formula	symmetry	system	functional	result
Hg2SnSiAs4	I-4	Li substituting for Hg (site 2 of 2), 1 in 8	DFT-r2SCAN	lattice constant a 6.002 Å; lattice constant c 11.49 Å; mean distance from the doped site to its 4 nearest neighbours 2.521 Å; change in volume per atom -1.441 %
NiCl2	P63mc	sheet, 3 layers	rVV10	electron affinity 5.71 eV